Calculations on PbReO4Cl (space group Pmn21) with r²SCAN yield a magnetic moment per atom of 0.0 μB per atom.
With r²SCAN, we obtain for LuSbO3 (space group Pnma) a magnetic moment per atom of 0.0 μB per atom.
Calculations on AgHgVO4 (space group Fdd2) with r2SCAN+U yield a magnetic moment per atom of 0.0 μB per atom.
Calculations on NiPd2O4 (space group Fd-3m) with r²SCAN yield a magnetic moment per atom of 0.0 μB per atom.